HSE12s predicts that MgInSc2Ni [Cmcm] (remark: doubtful: the cell and its end members may not have kept one structure) has a formation energy referenced to the I4/mmm phases of Mg$_2$Sc$_2$Ni and In$_2$Sc$_2$Ni of -88.13 meV atom⁻¹.
r²SCAN+rVV10 predicts that Mg$_3$InSc$_4$Ni$_2$ [Amm2] (remark: doubtful: the cell and its end members may not have kept one structure) has a formation energy referenced to the I4/mmm phases of Mg$_2$Sc$_2$Ni and In$_2$Sc$_2$Ni of -55.80 meV atom⁻¹.